Calculated properties

an unsupported 4-cation-layer HfO2 (001) slab cleaved from the centrosymmetric orthorhombic Pbcn phase (pristine surface, indexed using lattice parameters 4.9, 5.7 and 5.2 Å) was studied in r2SCAN+rVV10 (remark: not checked against measurements), where its spacing between cation layers 1 and 2 (counted from the surface, mean of both faces) equals 2.550 Å and its spacing between cation layers 2 and 3 (counted from the surface, mean of both faces) equals 2.650 Å.
Within r2SCAN+rVV10, a free-standing ZrO2 slab (parent phase: tetragonal P42/nmc, orientation: (112), cation layers: 8) (indices referred to a 3.6 × 3.6 × 5.2 Å cell, 1 × (2 N substituting for 3 O) per 37 Å² surface cell on each side) (remark: not checked against measurements; it may have no barrier to the lower form; only metastable) is found to have a spacing between cation layers 1 and 2 (counted from the face with the higher vacuum level) of 1.428 Å, a spacing between cation layers 2 and 3 (counted from the face with the higher vacuum level) of 1.968 Å, a spacing between cation layers 3 and 4 (counted from the face with the higher vacuum level) of 1.796 Å, a spacing between cation layers 4 and 5 (counted from the face with the higher vacuum level) of 1.838 Å, a spacing between cation layers 5 and 6 (counted from the face with the higher vacuum level) of 1.830 Å and a spacing between cation layers 6 and 7 (counted from the face with the higher vacuum level) of 1.911 Å.
Within r2SCAN+rVV10, a (110) slab in vacuum with 3 cation layers cleaved from bulk rock-salt AlN (space group Fm-3m) (nothing adsorbed on either face) (remark: not checked against measurements) is found to have a spacing between cation layers 1 and 2 (counted from the surface, mean of both faces) of 1.340 Å.
Within r2SCAN+rVV10, a free-standing (111) film of 5 cation layers cut from monoclinic (P21/c) Hf0.5Zr0.5O2 (Hf and Zr in alternate planes, with 2 × (O replaced by 2 F) on each face per 49 Å² cell) (remark: not checked against measurements) is found to have a spacing between cation layers 1 and 2 (counted from the face with the higher vacuum level) of 2.834 Å, a spacing between cation layers 2 and 3 (counted from the face with the higher vacuum level) of 2.826 Å, a spacing between cation layers 3 and 4 (counted from the face with the higher vacuum level) of 2.824 Å and a spacing between cation layers 4 and 5 (counted from the face with the higher vacuum level) of 2.840 Å.
Within r2SCAN+rVV10, a β-Ga2O3 film (C2/m phase, (100) orientation, free-standing, 6 cation layers) (indices based on a 12.2 × 3.0 × 5.8 Å unit cell, 2×1 supercell, coverage of 1 H2O per 35 Å² on each side) (remark: not checked against measurements) is found to have a spacing between cation layers 1 and 2 (counted from the surface, mean of both faces) of 2.971 Å, a spacing between cation layers 2 and 3 (counted from the surface, mean of both faces) of 2.952 Å and a spacing between cation layers 3 and 4 (counted from the surface, mean of both faces) of 2.971 Å.
Within r2SCAN+rVV10, an unsupported 6-cation-layer slab model of the rutile (P42/mnm) SnO2 (100) surface (biaxial strain ε = +2%, bare surfaces) (remark: not checked against measurements) is found to have a spacing between cation layers 1 and 2 (counted from the surface, mean of both faces) of 2.353 Å, a spacing between cation layers 2 and 3 (counted from the surface, mean of both faces) of 2.315 Å and a spacing between cation layers 3 and 4 (counted from the surface, mean of both faces) of 2.317 Å.
Within r2SCAN+rVV10, free-standing α-Al2O3 in the corundum structure (R-3c, (10-10) slab, thickness = 6 cation layers) (pristine surface, indexed using lattice parameters 4.8, 4.8 and 13.0 Å) (remark: not checked against measurements) is found to have a spacing between cation layers 1 and 2 (counted from the surface, mean of both faces) of 1.113 Å, a spacing between cation layers 2 and 3 (counted from the surface, mean of both faces) of 1.591 Å and a spacing between cation layers 3 and 4 (counted from the surface, mean of both faces) of 1.227 Å.
an unsupported 2-cation-layer slab model of the rutile (P42/mnm) TiO2 (110) surface (nothing adsorbed on either face) was studied in r2SCAN+rVV10 (remark: not checked against measurements), where its spacing between cation layers 1 and 2 (counted from the surface, mean of both faces) equals 3.279 Å.
a free-standing (110) film of 12 cation layers cut from rock salt (Fm-3m) MgO (bare) was studied in r2SCAN+rVV10 (remark: not checked against measurements), where its spacing between cation layers 1 and 2 (counted from the surface, mean of both faces) equals 1.283 Å, its spacing between cation layers 2 and 3 (counted from the surface, mean of both faces) equals 1.576 Å, its spacing between cation layers 3 and 4 (counted from the surface, mean of both faces) equals 1.446 Å, its spacing between cation layers 4 and 5 (counted from the surface, mean of both faces) equals 1.495 Å, its spacing between cation layers 5 and 6 (counted from the surface, mean of both faces) equals 1.474 Å and its spacing between cation layers 6 and 7 (counted from the surface, mean of both faces) equals 1.485 Å.
an isolated GaN(10-10) slab of 6 cation planes built from the P6_3mc wurtzite phase (biaxial strain ε = +2%, bare surfaces) was studied in r2SCAN+rVV10 (remark: not checked against measurements), where its spacing between cation layers 1 and 2 (counted from the surface, mean of both faces) equals 2.667 Å, its spacing between cation layers 2 and 3 (counted from the surface, mean of both faces) equals 2.690 Å and its spacing between cation layers 3 and 4 (counted from the surface, mean of both faces) equals 2.712 Å.
an unsupported 4-cation-layer slab model of the rutile (P42/mnm) GeO2 (110) surface (2×1 slab, coverage of 1 NH3 per 36 Å² on each face) was studied in r2SCAN+rVV10 (remark: not checked against measurements), where its spacing between cation layers 1 and 2 (counted from the surface, mean of both faces) equals 3.131 Å and its spacing between cation layers 2 and 3 (counted from the surface, mean of both faces) equals 3.129 Å.
an isolated slab of 8 cation layers cleaved from bulk Fm-3m fluorite CeO2 parallel to (100) (nothing adsorbed on either face) was studied in r2SCAN+rVV10 (remark: not checked against measurements), where its spacing between cation layers 1 and 2 (counted from the surface, mean of both faces) equals 2.747 Å, its spacing between cation layers 2 and 3 (counted from the surface, mean of both faces) equals 2.722 Å, its spacing between cation layers 3 and 4 (counted from the surface, mean of both faces) equals 2.716 Å and its spacing between cation layers 4 and 5 (counted from the surface, mean of both faces) equals 2.715 Å.